Computed values

According to r²SCAN, substitutional Se on the Pb site in pyrite-type lead dioxide (space group Pa-3, no. 205) (1 out of 8) has a length of lattice vector a of 5.351 Å, an average distance from the impurity site to the 6 nearest atoms of 1.864 Å and an atomic volume change ΔΩ/Ω_0 of -1.055 %. At the HSE06+D3(BJ) level, SbAs3 (space group Fdd2) shows a density of states N(E) averaged over approximately E_F ± 0.4 eV of 0.077 states/eV per atom.